| formula | symmetry | case | theory | remark | result |
|---|---|---|---|---|---|
| (001)-oriented CoRuP<sub>2</sub> surface | P2<sub>1</sub>/m | 11.5 Å thick layer | r²SCAN+rVV10 | doubtful | electronic density of states near the Fermi level (within about 0.2 eV) 0.442 states/eV per atom |
| ordered Ag<sub>3</sub>In<sub>0.5</sub>Al<sub>0.5</sub> | R-3 | neutral In-on-Al antisite defect, 32-site supercell | r²SCAN+SOC | - | electronic density of states near the Fermi level (within about 0.4 eV) 0.261 states/eV per atom |
| Mg<sub>2</sub>SiTe<sub>4</sub> | I-42m | neutral Si-on-Te antisite defect, 56-site supercell | HSE06 | - | theoretical largest gap near E<sub>F</sub> 2.054 eV; theoretical E<sub>LUMO</sub> − E<sub>HOMO</sub> 2.054 eV |
| Ca<sub>3</sub>Au<sub>9</sub>Sn<sub>2</sub> | C2/m | neutral Au vacancy (next to 4 Au and 4 Sn), pure-element reservoirs, 28-atom supercell | optB88-vdW | doubtful: it includes the strain energy of another functional's geometry | formation energy E<sub>f</sub> 0.41 eV |
| FeRh4Si2 | R-3m | (0001) surface, 19.9 Å film | SOGGA | doubtful: it includes the strain energy of another functional's geometry | specific surface energy 2.09 J m-2 |
| Ge<sub>2</sub>SnSi<sub>3</sub>C<sub>6</sub> | P1 | - | r2SCAN | - | E<sub>f</sub> 0.50 eV/atom |
| BaVO<sub>3</sub> | R-3m | - | r2SCAN | - | electronic density of states near the Fermi level (within about 0.4 eV) 0.353 states/eV per atom; DOS spin polarization near E<sub>F</sub> 93.21 %; largest local spin magnetic moment μ<sub>spin</sub> 0.940 μ_B |
| MgCd2SSe2 | Imm2 | (100) surface, 12.6 Å film | vdW-DF | - | valence band maximum below the vacuum level 6.03 eV |
| L12 Pt<sub>3</sub>Al | - | Pb substituting for Al, 1 out of 8 | HSEsol | - | electronic density of states near the Fermi level (within about 0.4 eV) 0.456 states/eV per atom |
| K<sub>2</sub>HgSnSe<sub>4</sub> | I-42m | In substituting for Hg, 1 out of 4 | PBEsol | - | energy of substitution -0.20 eV |
| BaTl<sub>2</sub>Cr<sub>2</sub>O<sub>8</sub> | R-3m | neutral O vacancy (2-fold site), 26-site supercell | MGGAC | - | theoretical E<sub>LUMO</sub> − E<sub>HOMO</sub> 0.917 eV |
| MoCo<sub>2</sub>Ni | I4/mmm | neutral Mo vacancy, pure-element reservoirs, 32-atom supercell | SevenNet-0 (machine-learned potential) | doubtful: the cells may differ in a second way, such as a distortion that only some of them made, so their differences needn't come from the stated change | formation energy E<sub>f</sub> 2.25 eV |
| Ba<sub>2</sub>CaMgCd<sub>2</sub>P<sub>2</sub>As<sub>2</sub> | Cm | - | PBEsol | - | polycrystalline longitudinal sound velocity 4.264 km s⁻¹; transverse sound velocity v<sub>t</sub> of the polycrystalline aggregate 2.468 km s⁻¹; θ<sub>D</sub> from elastic constants 277.4 K |
| HfZr2Ti3Sn3 | Amm2 | - | HSE06 | - | electronic density of states near the Fermi level (within about 0.4 eV) 0.487 states/eV per atom |
| Mg2Cd3S3Se2 | Cm | - | r2SCAN | - | theoretical largest gap near E<sub>F</sub> 1.462 eV; theoretical E<sub>LUMO</sub> − E<sub>HOMO</sub> 1.462 eV |
| Ba<sub>2</sub>FeCu<sub>3</sub>Ga<sub>10</sub> | Cm | - | PBEsol | - | mean atomic volume 18.1 Å3/atom |
| Sr5AgO6 | C2/m | (010) surface, 5.3 Å film | PBEsol | - | specific surface energy 1.33 J m-2 |
| (001)-oriented WPt<sub>2</sub> surface | Cmcm | 6.8 Å thick layer | r²SCAN+SOC | - | WF 5.33 eV |
| Hf2B3 | Cmcm | - | PET-MAD-S 1.6 (machine-learned potential) | - | mean atomic volume 11.0 Å3/atom |
| TiS | P-6m2 | W substituting for Ti, 1 out of 18 | optB88-vdW | - | electronic density of states near the Fermi level (within about 0.4 eV) 0.400 states/eV per atom |
| Hg<sub>7</sub>Se<sub>3</sub>Te<sub>4</sub> | Cm | Ag substituting for Hg (site 6 of 7), 1 out of 21 | PBEsol | - | theoretical E<sub>LUMO</sub> − E<sub>HOMO</sub> 0.000 eV |
| (001)-oriented HfGaAl surface | P4/nmm | 20.9 Å thick layer | MVS | - | electronic density of states near the Fermi level (within about 0.2 eV) 0.392 states/eV per atom |
| GeSSe | P2<sub>1</sub>/c | 2D slab, 1L nanosheet | HSE06+D3 | - | average distance from each atom to its closest neighbor 2.264 Å; geometric thickness (center to center of the outermost atoms) 3.262 Å; a 6.078 Å; lattice constant b 8.426 Å |
| FeRu<sub>3</sub>Zn<sub>12</sub> | Amm2 | - | r2SCAN | - | electronic density of states near the Fermi level (within about 0.4 eV) 0.269 states/eV per atom; DOS spin polarization near E<sub>F</sub> -7.22 %; largest local spin magnetic moment μ<sub>spin</sub> 2.429 μ_B |